Computed values

- Ca2Nb2O7 [Fd-3m]: HSE06 with spin-orbit coupling excess of the least direct gap over the band gap by HSE06 with spin-orbit coupling 0.00 eV, narrowing of HSE06's band gap by spin-orbit coupling 0.01 eV
- bismuth titanium oxide (Bi2Ti2O7) [Fd-3m]: HSE06 with spin-orbit coupling excess of the least direct gap over the band gap by HSE06 with spin-orbit coupling 0.00 eV, narrowing of HSE06's band gap by spin-orbit coupling 0.52 eV